We ran RPBE-D3//r2SCAN+rVV10 on trimethyl(pyrrolidino)silane adsorbed on amorphous SiO2 with 4.1 F per nm² (coverage 0.69 per nm², intact) (remark: not checked against measurements; one small patch, and a learned potential made the glass; the surface is metastable, as it has a lower form) and found that its adsorption energy, defined as E(adsorbate/surface) − E(surface) − E(free adsorbate) is -0.64 eV.

We ran RPBE//rev-vdW-DF2 on the CHCCHCC adsorbate on a Sc/Si-terminated ScSi(010) slab (bulk axes c < a < b) (remark: the same calculation in rev-vdW-DF2 missed its lab check) and found that its formation energy (reference species: CH4(g), H2(g)) is 8.54 eV.

When interstitial As in rhombohedral Bi2Te3 (R-3m) is calculated with DD-RSH-CAM, the shortest As–Te separation, defect charge +3 is 2.88 angstrom and the shortest As–Te separation, defect charge -1 is 2.53 angstrom.

When a Ga-vacancy complex (V(Ge)–Ga(Ge)) in Ge (net spin 0 μB at charge -1 and 1 μB at charge -2) is calculated with DD-r2SCAN (remark: the spin is unsure; depends on the cell's size), the (-/2-) level relative to the valence band maximum is 0.35 eV and the (-/2-) level's depth below the conduction band minimum is 0.36 eV.

When the isolated neutral Cl–Os diatomic system (lowest electronic state found, relative to the separate atoms) is calculated with scalar-relativistic MP2 (remark: not checked against measurements), the interaction energy at a separation of 0.6 Å is 974.5 eV, the interaction energy at a separation of 0.7 Å is 574.3 eV, the interaction energy at a separation of 0.8 Å is 346.5 eV and the interaction energy at a separation of 0.9 Å is 210.5 eV.

We ran PBE0-D3(BJ)/SMD//B3LYP-D4 on the Si-N hydrolysis reaction, assisted by H2PO4⁻, in aqueous etching of silicon nitride (modeled as a Si(NH2)2F-NHSiH3 cluster) (3 further explicit waters, etchant at 1 mol/L, associative path) (remark: this method missed its lab check) and found that its relative Gibbs energy of the pre-reactive complex (25 °C, separated reactants as zero) is 5.3 kJ mol⁻¹, its Gibbs energy of activation Δ‡G for TS1 measured from the isolated reactants (formation of the Si-O bond, 25 °C) is 34.2 kJ mol⁻¹, its G(first intermediate, adduct) − G(separated reactants) at 25 °C is 15.3 kJ mol⁻¹, its second-intermediate free energy referenced to the free reactants (adduct, 25 °C) is 3.2 kJ mol⁻¹, its ΔG(separated reactants → adduct IM3) at 25 °C is -36.5 kJ mol⁻¹ and its Gibbs free energy of the fourth transition state (H transfer) relative to the separated reactants at 25 °C is -34.1 kJ mol⁻¹.

We ran HSE06-D3(BJ)//r2SCAN+rVV10 on H2 adsorbed on β-Si3N4(0001) with 6.0 OH and 6.0 NH per nm², carrying the product of O-H* + Ru(EtCp)2 → O-Ru(EtCp)* + EtCpH (1.50 nm² cell) (remark: not checked against measurements; includes a rearrangement of the surface; the slab has a lower form) and found that its E_ads of the molecule (negative = bound) is -0.47 eV.

We ran HSE06 hybrid DFT on near-interface Si dangling bond (back bonds: 2 Si, 1 O) in a Hf0.5Zr0.5O2/SiO2/Si(001) stack (0.5 Å into the Si from interface 4, the lower (001) face of Si against SiO2) (remark: one site in one model) and found that its M_tot (spin) for charge state 0 is 1 μB, its Si–O bond length, the shortest bond of the Si atom, in charge state 0 is 1.639 angstrom, its intrinsic atomic orbital charge, Si atom, q = 0 is 0.53 e and its Hirshfeld spin population of the most spin-polarized atom, Si, charge state 0 is 0.59 μB.

We ran HSE06 on r2SCAN geometries on an O atom (bonded to 4 In; 3.05 Å from the defect) at an O vacancy holding two H (charge 0; as two H on metals; the missing O was bonded to 3 In and 1 Zn; nearest metals In at 2.1 Å, In at 2.1 Å, In at 2.1 Å, In at 3.3 Å and In at 3.8 Å) in amorphous In-Ga-Zn-O (In:Ga:Zn = 4:1:1) (remark: such values missed their lab check; a learned potential made the glass; includes a lasting rearrangement of the glass) and found that its ¹⁷O quadrupole coupling C_Q (eQV_zz/h) is -1.48 MHz.

We ran optB88-vdW//rev-vdW-DF2 on the reaction Ni(CH3N(CH3)CH2C(CH3)O)(dmap)* → Ni(dmap)* + CH3N(CH3)CH2C(CH3)O* on Ni-terminated δ-Ni2Si(100) (axes b < a < c) (dmap: 1-dimethylamino-2-propoxide) (remark: this method puts whole depositions too far uphill) and found that its ΔE of reaction with adsorbates at infinite separation is -0.72 eV.

We ran transition-state theory on HSE06-D3(BJ)//r2SCAN+rVV10 with a CCSD(T) cluster correction on the reaction AsH2* + H* → AsH* + H2(g) (elimination from an adsorbed fragment; the group's H leaves with the other site's H, and its As atom bonds to that site) at the two atoms of one dimer (Si-AsH2 and Si-H) on Si(001)-(2×1):H surface, apart from the reacting sites (2.36 nm² cell) (remark: not checked against measurements; a structure isn't fully relaxed) and found that its log10 k (k in s⁻¹) at 400 °C is -4.7, its log10 k (k in s⁻¹) at 600 °C is -0.2, its log10 k (k in s⁻¹) at 800 °C is 2.7 and its log10 k (k in s⁻¹) at 1000 °C is 4.6.

When Rh on Hf's site in HfZrO4 (Pc) (polar orthorhombic phase, Hf and Zr in alternate (001) planes, charge -3, atom: O with 1 Rh at 2.07 Å, 1 Hf at 2.08 Å and 2 Zr at 2.10 to 2.26 Å, 2.1 Å from the defect) is calculated with r2SCAN meta-GGA, the ground-state partial charge on oxygen from Bader analysis is -1.25 e and the change in O Bader charge relative to the perfect crystal is 0.09 e.

When the electron-induced fragmentation of gas-phase AsO into O⁺, a neutral arsenic atom and 2 outgoing electrons is calculated with ωB97M-V//ωB97X-D3(BJ) (remark: not checked against measurements), the thermodynamic threshold energy at 0 K is 18.64 eV.

We ran r2SCAN with semicore states on a Ga atom (bonded to 5 O at 1.84 to 2.08 Å) in amorphous GaZnO_x (Ga/Zn = 5/1) (defect-free, quenched sample 2) (remark: such values missed their lab check; a learned potential made the glass) and found that its ⁷¹Ga quadrupole coupling C_Q (eQV_zz/h) is -25.9 MHz.

We ran HSE06 hybrid DFT on V_O near the a-Al2O3/a-InGaZn4O7 interface (5.0 Å into the amorphous InGaZn4O7 from interface 2, at a site bonded to 1 Ga + 3 In + 1 Zn) (remark: one site in one model; one charge is only metastable; the glass itself may hold the carrier; not converged with the cell's size; a lower structure may be missing; this method missed its lab check; includes rebonding) and found that its charge transition level above the a-InGaZn4O7 VBM for +1 → +2, at the fixed geometry of the initial charge state is 1.41 eV, its ionic relaxation energy in charge state +2 after a vertical transition from charge state +1 is 1.07 eV and its ΔQ (+2/+1) is 5.6 amu^½ Å.

We ran DFT (PBEsol) on HfO2:Sn (polar orthorhombic, Pca2_1) with Sn on 3.12% of cation sites and 3.12% of O sites vacant, the vacancies uncompensated (stress-free, one quasi-random Hf31SnO62 cell, single domain, axis 1 the long one and 3 along the polarization as counted from fluorite) (remark: not checked against measurements) and found that its piezoelectric coefficient e33 is -1.26 C/m2, its piezoelectric coefficient e31 is -1.61 C/m2, its piezoelectric coefficient e32 is -1.55 C/m2, its piezoelectric coefficient e15 is -0.25 C/m2 and its piezoelectric coefficient e24 is 0.61 C/m2.

We ran rev-vdW-DF2 on the Si-terminated IrSi(011) surface with adsorbed C atoms (lattice axes b < a < c) (1.57 nm² cell) (remark: not checked against measurements; the surface itself rearranges) and found that its ΔEf per adsorbate at 5.1 nm^-2 vs. CH4(g) and H2(g), mean is 2.85 eV.

When a complex of an O vacancy and an Al-for-Ga substitution (V(O)–Al(Ga)) in InGaZnO4 (P2/m) (with its cations ordered, on the O site with 2 Ga + 2 Zn neighbours at a mean 1.99 Å, net spin 1 μB at charge +1 and 0 μB at charge 0, in a metastable form at charge +1) is calculated with HSE06 hybrid DFT (remark: one charge is never the lowest (negative U); the pair isn't bound at some charges), the ΔQ (+1/0) is 4.70 amu^½ Å and the largest atomic displacement between the +1 and 0 charge states is 0.28 angstrom.

We ran B3LYP-D4/C-PCM on the transition state in the aqueous cleavage of the W-O bond of WO2(OH)-OWO2OH (a cluster model of WO3) by OH⁻ (3 further explicit waters, etchant at 1 mol/L, hydrolysis; at this point: W-O breaks) and found that its W-O bond distance (bond to the leaving group) is 2.848 angstrom and its magnitude of the imaginary frequency ν‡ is 54 cm-1.

We ran rev-vdW-DF2//r2SCAN+rVV10 on PH3 adsorbed on fluorinated wurtzite ZnO(10-10), with 11.9 F per nm² (coverage 0.75 per nm², intact) (remark: not checked against measurements; the surface is metastable, as it has a lower form; a bond of the surface opens) and found that its adsorption energy, defined as E(adsorbate/surface) − E(surface) − E(free adsorbate) is -0.79 eV.

We ran r2SCAN ΔSCF on r2SCAN+rVV10 geometries on a Cl atom (bonded to Ta, and to Ti of the surface; one of 4 alike) of intact adsorbed TaCl5 on pristine TiN(100) (coverage 0.86 per nm²) (remark: not checked against measurements) and found that its core-level shift (CLS) of Cl 2p3/2, after addition of the surface's pre-adsorption work function, with respect to Cl bonded to Ta and 2.32 Å from its heavy neighbour in the free TaCl5 molecule is -3.53 eV, its initial-state part of the Cl 2p3/2 shift (relative to Cl bonded to Ta in gaseous TaCl5, 2.32 Å from its heavy neighbour, after adding the adsorbate-free surface's work function) is -1.42 eV and its final-state (screening) part of the Cl 2p3/2 shift (relative to Cl bonded to Ta in gaseous TaCl5, 2.32 Å from its heavy neighbour, after adding the adsorbate-free surface's work function) is -2.11 eV.

When a 3-layer stack of MoSi2N4 in AbBcBbA BcCaCcB CaAbAaC stacking (sites lettered from the bottom, anions in capitals) is calculated with r2SCAN+rVV10 (remark: not checked against measurements), the atom-averaged electrostatic potential of layer 2 minus that of layer 1 (counting from the bottom) is 132.4 mV, the upward e⁻ transfer (layer 1 → layer 2) is -2.62 ×10¹² cm⁻², the atom-averaged electrostatic potential of layer 3 minus that of layer 2 (counting from the bottom) is 125.2 mV and the upward e⁻ transfer (layer 2 → layer 3) is -2.63 ×10¹² cm⁻².

When Ga-Sb bond oxidation in an aqueous medium with Br2 as the oxidizing agent (GaSb represented by a GaCl2(H2O)-SbH2 cluster) (3 further explicit waters, etchant at 1 mol/L, multistep oxidation) is calculated with ωB97M-V/C-PCM//B3LYP-D4 (remark: this method missed its lab check; rough, as its top isn't a saddle; B3LYP-D4 and ωB97M-V disagree, so the saddle may be misplaced; the metal has fewer neighbors than in many solids, so may react far more easily than its film; the metal may hold too few waters; ωB97M-V's barriers on metals are below measured ones), the Gibbs energy of activation at 25 °C taken as the largest increase from the reactants or any preceding minimum is 34.9 kJ mol⁻¹ and the log10 k (Eyring, per bond, k in s⁻¹, 25 °C, 1 M etchant) is 6.7.

We ran r2SCAN meta-GGA on an In atom (bonded to 5 O; 3.84 Å from the defect) at an O vacancy (charge 0; the missing O was bonded to 1 In and 2 Ga; nearest metals Ga at 1.4 Å, Ga at 2.0 Å, In at 2.1 Å, Ga at 3.4 Å and Ga at 3.4 Å) in amorphous InGaO_x (In/Ga = 1/2) (remark: not checked against measurements; a learned potential made the glass; with the core hole its sign may differ) and found that its initial-state contribution to the In 1s binding energy shift from the average over In atoms in the defect-free film is -0.51 eV and its initial-state In 1s core-level shift (CLS) from the same atom's binding energy in the pristine structure is -0.09 eV.